DFT results

| formula | space group | system | theory | bare plasma frequency from the r2SCAN functional, after any correction for spin-orbit effects [eV] |
|---|---|---|---|---|
| Ta₂NbB₂ | P4/mbm | - | the bands' velocities (r2SCAN, with PBEsol's spin-orbit correction) | 4.61 |
| HfZrW₄ | F-43m | - | the bands' velocities (r2SCAN, with PBEsol's spin-orbit correction) | 4.52 |
| Pt₃Cu₄Zn | Pmmm | spin-orbit: if heavy | the bands' velocities (r2SCAN, with PBEsol's spin-orbit correction) | 5.52 |
| TaV₂C | Cmcm | - | the bands' velocities (r2SCAN, with PBEsol's spin-orbit correction) | 3.90 |
| Os₂Al₃ | I4/mmm | - | the bands' velocities (r2SCAN, with PBEsol's spin-orbit correction) | 3.80 |
| In₃Te₂Se₂ | C2/m | - | the bands' velocities (r2SCAN, with PBEsol's spin-orbit correction) | 3.32 |
| TiGeSb | P4/nmm | - | the bands' velocities (r2SCAN, with PBEsol's spin-orbit correction) | 3.97 |
| ScPb | I4₁/amd | - | the bands' velocities (r2SCAN, with PBEsol's spin-orbit correction) | 2.55 |
| BaIr₂B₂ | I4/mmm | - | the bands' velocities (r2SCAN, with PBEsol's spin-orbit correction) | 3.10 |
| ScPdSn | P-62c | - | the bands' velocities (r2SCAN, with PBEsol's spin-orbit correction) | 1.89 |
| Pd₂PtAg | Pmmm | spin-orbit: if heavy | the bands' velocities (r2SCAN, with PBEsol's spin-orbit correction) | 4.38 |
| Ti2Ta2C3 | R-3m | spin-orbit: if heavy | the bands' velocities (r2SCAN, with PBEsol's spin-orbit correction) | 3.55 |
| Si3Te4 | R-3m | - | the bands' velocities (r2SCAN, with PBEsol's spin-orbit correction) | 3.29 |
| Zr₆PtSb₂ | P-62m | - | the bands' velocities (r2SCAN, with PBEsol's spin-orbit correction) | 3.19 |
| Ta2Ga5 | P4/mbm | - | the bands' velocities (r2SCAN, with PBEsol's spin-orbit correction) | 3.33 |
| Zr2PbC | P63/mmc | spin-orbit: if heavy | the bands' velocities (r2SCAN, with PBEsol's spin-orbit correction) | 4.68 |
| Sc4Bi3Se | Cmmm | - | the bands' velocities (r2SCAN, with PBEsol's spin-orbit correction) | 3.18 |
| Zr₅AlPb₃ | P6₃/mcm | - | the bands' velocities (r2SCAN, with PBEsol's spin-orbit correction) | 2.45 |
| Cr3Si-type Mo₃Sn | - | - | the bands' velocities (r2SCAN, with PBEsol's spin-orbit correction) | 5.27 |
| Hf2TlC | P63/mmc | - | the bands' velocities (r2SCAN, with PBEsol's spin-orbit correction) | 4.02 |
| Sc₄SbTe₄ | C2/m | - | the bands' velocities (r2SCAN, with PBEsol's spin-orbit correction) | 2.68 |
| Y2Ir2Ge | C2/c | - | the bands' velocities (r2SCAN, with PBEsol's spin-orbit correction) | 2.25 |
| Ba₂PtIn₃ | Cm | - | the bands' velocities (r2SCAN, with PBEsol's spin-orbit correction) | 2.49 |
| PdTe5 | P2/m | - | the bands' velocities (r2SCAN, with PBEsol's spin-orbit correction) | 3.81 |
| Sc3TlB | Pm-3m | - | the bands' velocities (r2SCAN, with PBEsol's spin-orbit correction) | 2.63 |
| Ta₅Se₂ | I4/mmm | - | the bands' velocities (r2SCAN, with PBEsol's spin-orbit correction) | 3.28 |
| Hf₂Zr₂N₃ | C2/m | - | the bands' velocities (r2SCAN, with PBEsol's spin-orbit correction) | 4.06 |
| Th₃Ru₂Al₄ | P-62m | spin-orbit: if heavy | the bands' velocities (r2SCAN, with PBEsol's spin-orbit correction) | 3.02 |
| Sc₃Hf₂N₄ | C2/m | spin-orbit: if heavy | the bands' velocities (r2SCAN, with PBEsol's spin-orbit correction) | 3.34 |
| TaAl₂ | Pnma | - | the bands' velocities (r2SCAN, with PBEsol's spin-orbit correction) | 3.79 |
| Hf₆NiTe₂ | P-62m | - | the bands' velocities (r2SCAN, with PBEsol's spin-orbit correction) | 2.95 |
| Sc2HfN2 | Immm | - | the bands' velocities (r2SCAN, with PBEsol's spin-orbit correction) | 4.13 |